MgNi2-type TaZn2 was studied in rev-vdW-DF2, where its mean atomic volume equals 14.7 Å3/atom.